Calculated properties

Cl-passivated Si(001)-(2×1) with rebonded SB step edges, reaction SiH4(g) + Cl* → H* + SiH3Cl(g) (exchange with a surface group; the two bonds swap partners) at a surface Si atom that is rebonded to a step, periodic surface cell, 4.73 nm²; transition-state theory on rev-vdW-DF2//r²SCAN+rVV10 (remark: not checked against measurements); log10 r (r in s⁻¹ per free site), from the gas phase at 1 Torr and 400 °C -7.2; log10 r (r in s⁻¹ per free site), from the gas phase at 1 Torr and 600 °C -4.7; log10 r (r in s⁻¹ per free site), from the gas phase at 1 Torr and 800 °C -3.2; log10 r (r in s⁻¹ per free site), from the gas phase at 1 Torr and 1000 °C -2.1; log10 of the rate coefficient in s⁻¹ for crossing the barrier out of the adsorbed state at 400 °C 0.6
α-cristobalite SiO2(101) with 4.9 F per nm², etch step (*O)SiF3 + HF(g) → *OH + SiF4(g) (HF breaking the last Si-O back bond; once the site has reacted with 2 HF), 1.63 nm² cell; transition-state theory on HSE06-D3(BJ)//r²SCAN+rVV10 with a ωB97M-V cluster correction (remark: r2SCAN+rVV10 missed its lab check on barriers); log₁₀ of the barrier-crossing rate (s⁻¹ per free site) from the gas phase at 25 °C and 1 Torr -13.9; log₁₀ of the barrier-crossing rate (s⁻¹ per free site) from the gas phase at 250 °C and 1 Torr -7.0; log₁₀ of the barrier-crossing rate (s⁻¹ per free site) from the gas phase at 600 °C and 1 Torr -3.3; common logarithm of the rate coefficient in s⁻¹ for crossing the barrier from the adsorbed state at 25 °C -9.2; common logarithm of the rate coefficient in s⁻¹ for crossing the barrier from the adsorbed state at 250 °C -0.2; common logarithm of the rate coefficient in s⁻¹ for crossing the barrier from the adsorbed state at 600 °C 4.6
clean, fully strained Si₀.₅Ge₀.₅(001)-2×1, lattice-matched in plane to Si (strain −2.0%), reaction SiH3CH3(g) → SiH2CH3* + H* (dissociative adsorption) at the two atoms of one dimer (bare Ge and bare Ge), periodic surface cell, 2.36 nm²; transition-state theory on r²SCAN+rVV10 (remark: this method missed its lab check on barriers; one random arrangement of the alloy); log10 r (r in s⁻¹ per free site), from the gas phase at 1 Torr and 400 °C 1.1; log10 r (r in s⁻¹ per free site), from the gas phase at 1 Torr and 600 °C 1.4; log10 r (r in s⁻¹ per free site), from the gas phase at 1 Torr and 800 °C 1.7; log10 r (r in s⁻¹ per free site), from the gas phase at 1 Torr and 1000 °C 1.9; log10 of the rate coefficient in s⁻¹ for crossing the barrier out of the adsorbed state at 400 °C 8.1; log10 of the rate coefficient in s⁻¹ for crossing the barrier out of the adsorbed state at 600 °C 9.1